Computed values

Compound & Symmetry & Theory & Remark & Result \\
\hline
ScWTc$_{2}$ & Fm-3m & r²SCAN & - & modulus of rigidity (G) 91 GPa; modulus of elasticity 240 GPa \\
Y$_{2}$VO$_{5}$ & C2/c & HSE06 & the magnetic order is undecided & magnetic moment per atom 0.12 μB per atom \\
Cu$_{2}$InSe$_{2}$S & C2/m & HSE06 & - & magnetic moment per atom 0.00 μB per atom \\
(310) MgCd$_{2}$Se$_{2}$S surface & Cmc2$_{1}$ & r²SCAN+rVV10 & - & surface formation energy 0.51 J m-2 \\